Crystal	Space group	Method	Volume [Å³ per atom]
Li2PbSn	P4/mmm	MACE-MPA-0 (machine-learned potential)	21.8